Calculated properties

Q: What does PBEsol+DMFT at 600 K, paramagnetic give for Bi2CuO4 [P4/ncc]?
A: The instantaneous local moment from dynamical mean-field theory is 0.936 Bohr magnetons and the long-lived local magnetic moment (DMFT) is 0.83 Bohr magnetons.

Q: What does r2SCAN+DMFT at 600 K, paramagnetic give for hexagonal lithium calcium nickel nitride (Li3Ca2Ni3N3) [P-62m]?
A: The instantaneous local moment from dynamical mean-field theory is 0.971 Bohr magnetons and the Eg (DMFT, paramagnetic) is 0.0 eV.

Q: What does PBEsol+DMFT at 600 K, paramagnetic give for pyrochlore Dy2V2O7 (remark: 4f moments left out; 4f levels left out)?
A: The instantaneous local moment from dynamical mean-field theory is 1.522 Bohr magnetons, the long-lived local magnetic moment (DMFT) is 0.99 Bohr magnetons and the Eg (DMFT, paramagnetic) is 0.3 eV.

Q: What does PBEsol+DMFT at 600 K, paramagnetic give for orthorhombic barium tin ruthenium oxide (Ba3SnRuO7) [Cmcm]?
A: The instantaneous local moment from dynamical mean-field theory is 2.065 Bohr magnetons, the long-lived local magnetic moment (DMFT) is 1.72 Bohr magnetons and the Eg (DMFT, paramagnetic) is 0.6 eV.

Task: estimate the PBEsol+DMFT at 600 K, paramagnetic result for BiCrTeO6 [P-31c].
Answer: instantaneous local moment from dynamical mean-field theory 3.063 Bohr magnetons, long-lived local magnetic moment (DMFT) 2.92 Bohr magnetons and Eg (DMFT, paramagnetic) 2.5 eV

Q: What does r2SCAN+DMFT at 600 K with a fixed double counting, paramagnetic give for orthorhombic GdTiO3?
A: The instantaneous local moment from dynamical mean-field theory is 1.339 Bohr magnetons and the long-lived local magnetic moment (DMFT) is 0.90 Bohr magnetons.

Task: estimate the r2SCAN+DMFT at 600 K, paramagnetic result for Sr2FeO4 [I4/mmm].
Answer: instantaneous local moment from dynamical mean-field theory 2.284 Bohr magnetons

Q: What does r2SCAN+DMFT at 600 K, paramagnetic give for triclinic copper molybdenum oxide (Cu3Mo2O9) [P-1]?
A: The instantaneous local moment from dynamical mean-field theory is 0.932 Bohr magnetons and the long-lived local magnetic moment (DMFT) is 0.83 Bohr magnetons.

Q: What does PBEsol+DMFT at 600 K, paramagnetic give for orthorhombic yttrium chromium nitride (YCrN2) [Pnma]?
A: The instantaneous local moment from dynamical mean-field theory is 2.747 Bohr magnetons, the long-lived local magnetic moment (DMFT) is 2.28 Bohr magnetons and the Eg (DMFT, paramagnetic) is 0.0 eV.

Task: estimate the PBEsol+DMFT at 600 K with a fixed double counting and no 4f levels on divalent Eu result for tetragonal europium cobalt germanide (EuCoGe3) [I4mm].
Answer: instantaneous local moment from dynamical mean-field theory 1.344 Bohr magnetons and long-lived local magnetic moment (DMFT) 0.11 Bohr magnetons

Task: estimate the r2SCAN+DMFT at 600 K, paramagnetic result for orthorhombic strontium technetium oxide (SrTcO3) [Pnma].
Answer: instantaneous local moment from dynamical mean-field theory 2.761 Bohr magnetons and long-lived local magnetic moment (DMFT) 2.51 Bohr magnetons

Task: estimate the PBEsol+DMFT at 600 K, paramagnetic result for tetragonal ruthenium niobium oxide (RuNbO4) [I41md].
Answer: instantaneous local moment from dynamical mean-field theory 1.454 Bohr magnetons, long-lived local magnetic moment (DMFT) 0.72 Bohr magnetons and Eg (DMFT, paramagnetic) 0.0 eV

Task: estimate the r2SCAN+DMFT at 600 K, paramagnetic result for tetragonal strontium rhenium oxide (SrReO4) [I41/a].
Answer: instantaneous local moment from dynamical mean-field theory 1.644 Bohr magnetons and long-lived local magnetic moment (DMFT) 0.74 Bohr magnetons